First-principles data

| compound | functional | remark | rate per path of hopping on the terrace (100 °C) [s⁻¹] | rate per path of hopping on the terrace (250 °C) [s⁻¹] | rate per path of hopping on the terrace (400 °C) [s⁻¹] |
|---|---|---|---|---|---|
| isolated Cu adatom at an Mn-alloyed B-type step edge on Cu(111) (Mn in alternate edge sites) | transition-state theory on PBEsol | the same calculation in r2SCAN+rVV10 missed its lab check on barriers; the added element's arrangement is assumed; only a scale, as the barrier is under 3 kT | 1.2e+11 | 2.6e+11 | 4.1e+11 |